First-principles data

Q: What does r²SCAN+U give for Dy3CoO6 (No. 36)?
A: The bulk modulus is 149 GPa.

Q: What does r²SCAN give for CuCd2AlSe4 (No. 8)?
A: The bulk modulus is 53 GPa.

Q: What does r²SCAN give for Mn2Fe5 (P-1)?
A: The bulk modulus is 122 GPa.

Q: What does r²SCAN give for Ni2Sb3 (No. 167)?
A: The bulk modulus is 100 GPa.

Task: estimate the LDA result for Ti2MoTl (P4/mmm).
Answer: bulk modulus 149 GPa

Q: What does r²SCAN+rVV10 give for BaHo2Te4 (No. 62)?
A: The bulk modulus is 45 GPa.

Q: What does r²SCAN+U give for Sr3Cr2O6 (I4/mmm)?
A: The bulk modulus is 126 GPa.

Task: estimate the r²SCAN result for Ti6Pd7Al16 (Fm-3m).
Answer: bulk modulus 136 GPa

As measured, WSi2 (I4/mmm) has a bulk modulus of 222 GPa.
Task: estimate the r²SCAN result for C11b WSi2.
Answer: bulk modulus 235 GPa

Task: estimate the r²SCAN result for LiSrRhF6 (P312).
Answer: bulk modulus 62 GPa

Q: What does r²SCAN give for Ti5NbC5 (No. 8)?
A: The bulk modulus is 220 GPa.

Q: What does r²SCAN give for Nb3GaSi (No. 65)?
A: The bulk modulus is 191 GPa.